Computed values

formula, space group, method, spectral width of the indefinite-permittivity range [eV], interband ε2 averaged over 800–2500 nm
tetragonal Mg2Ir5InSi2 (magnesium iridium indium silicide), P4/mbm, r2SCAN meta-GGA, 0.00, 36
orthorhombic Y-Sc-In compound Y5ScIn6, Immm, r2SCAN meta-GGA, 0.00, 32
orthorhombic Sr-Y-Pd-In compound SrYPd2In4, Amm2, r2SCAN meta-GGA, 0.00, 32
triclinic Ca-Bi compound CaBi3, P-1, r2SCAN+rVV10, 0.00, 35